Simulation summary

When As_Ag at the ISF on the (111) plane in Ag (Fm-3m, cubic) is calculated with r2SCAN (VASP), the V_rel (far from the fault) is 2.2 Å³.